First-principles data

- Sc$_{2}$Se$_{3}$ (scandium sesquiselenide) in R$\bar{3}$m, free-standing 2D crystal, 3 monolayers: sX-LDA ionization potential (IP) 7.0 eV
- Ge$_{4}$Si$_{11}$C in Cm, $\mathrm{V_{Si}}^{0}$ center (site 7 of 11), supercell of 32 atoms: GFN1-xTB (tight binding) near-Fermi-level density of states (DOS, window half-width ≈ 0.4 eV) 0.223 states/eV per atom
- chalcopyrite cadmium germanium diarsenide, $\mathrm{In_{Ge}}$ center, 1 out of 8: r2SCAN substitution energy 0.1 eV
- tin mercury sulfide SnHg$_{3}$S$_{4}$ in I$\bar{4}$2m: optB86b-vdW calculated energy band gap 0.5 eV
- cesium nickel chloride Cs$_{2}$NiCl$_{5}$ in I4mm, $\mathrm{V_{Cl}}^{0}$ center (site 2 of 2), 32-atom cell, μ$_{i}$ = μ$_{i}$(pure element): SevenNet-l3i5 (machine-learned potential) E$_{f}$ 0.1 eV
- Pb$_{2}$SnSeTe$_{2}$ in P3m1, (11$\bar{2}$0) slab, d$_{slab}$ = 11.1 Å: HISS+SOC ionization potential (IP) 4.9 eV
- Li2S in Pnma, (010) surface, 7.5 Å film: rSCAN conduction band minimum below the vacuum level 1.6 eV
- LuPt2Si2 in P4/nmm, neutral Pt vacancy (5-fold site), 30-atom cell, from the pure elements: r2SCAN E$_{f}$ 3.2 eV
- Ti-Ta-Ru compound Ti$_{2}$TaRu$_{3}$ in Cmmm, (010) slab, d$_{slab}$ = 6.5 Å: PET-OMat-S (machine-learned potential) γ$_{surf}$ 2.3 J m-2
- Y4PdNi in C2/c: AM05 (remark: doubtful: it includes the strain energy of another functional's geometry) formation energy from the elements -0.3 eV per atom
- SrCaMgAsSb in Cmc2$_{1}$: r2SCAN cell volume per atom 30 A^3/atom
- ZnSnSb$_{2}$ (zinc tin antimonide) in I$\bar{4}$2d, $\mathrm{Ag_{Sn}}$ center, 1 out of 8: r2SCAN substitution energy 1.4 eV